Calculated properties

bixbyite In2O3 [Ia-3], Cr on In's site, charge 0, spin 3/2, on the In site with 6 O at a mean 2.18 Å, about S6 symmetry, nucleus: Cr with 6 O at 2.05 Å, part of the defect and with the most spin
functional: r2SCAN on HSE06 geometries
remark: transition-metal guests' couplings missed their lab check; the orbital term is left out, and may be large; in a test radical the isotropic part was over 25% off the all-electron value
⁵³Cr isotropic hyperfine parameter a: 26.7 MHz
chromium-53 anisotropic hyperfine coupling T (A∥ = a_iso + 2T): -1.25 MHz

c-silicon, Crᵢ–B_Si, charge 0, spin 5/2, about C3v symmetry, nucleus: Cr with 1 B at 2.25 Å and 9 Si at 2.47 to 2.79 Å, part of the defect and with the most spin
functional: r2SCAN on HSE06 geometries
remark: transition-metal guests' couplings missed their lab check; the orbital term is left out, and may be large; in a test radical the isotropic part was over 25% off the all-electron value
⁵³Cr isotropic hyperfine parameter a: 7.36 MHz
chromium-53 anisotropic hyperfine coupling T (A∥ = a_iso + 2T): 0.13 MHz